Simulation summary

TPSS predicts that Ta₃Nb₂C₅ in C2/m ((010) in-plane biaxial strain of +2.4%) has a mean density of states in a window of roughly ±0.2 eV centred on EF of 0.342 states/eV per atom. PBE gives CuInSn in I4mm a mean density of states in a window of roughly ±0.2 eV centred on EF of 0.458 states/eV per atom and a mean Fermi velocity ⟨vF⟩ of 9.995 10⁵ m/s.